We ran rev-vdW-DF2 on the BF* + H* -> HF* + B* step on the Ir(211) slab (remark: this method missed its lab check) and found that its activation barrier from reactants adsorbed at infinite separation is 1.95 eV.
When CH3C(C)CHC(CH3)CH2O* + O* -> CH3C(C)CHC(CH3)CHO* + OH* on Ru (10-11) is calculated with RPBE//rev-vdW-DF2, the activation barrier from reactants adsorbed at infinite separation is 1.44 eV.
When fluorine-assisted abstraction SiH4* + F* → SiH3* + HF* on Mo(110) precovered with 7.1 F per nm² (1.12 nm² of surface per periodic cell) is calculated with rev-vdW-DF2 (remark: this method missed its lab check on clean surfaces' barriers; the layer rearranges into a higher form than its reference, and a lower one may exist; an adsorbed state may be short-lived; it may split as it lands; only an estimate, as no saddle converged), the activation barrier from reactants adsorbed at infinite separation is 1.40 eV.
When CCCHO* + O* -> CCCO* + OH* on Rh (211) is calculated with rev-vdW-DF2 (remark: this method missed its lab check), the activation barrier from reactants adsorbed at infinite separation is 1.19 eV.
We ran r2SCAN+rVV10//rev-vdW-DF2 on the reaction SiBr* + H* → HBr* + Si* on Si-terminated hexagonal MoSi2(10-11) (remark: the same calculation in rev-vdW-DF2 missed its lab check) and found that its activation barrier from reactants adsorbed at infinite separation is 2.02 eV.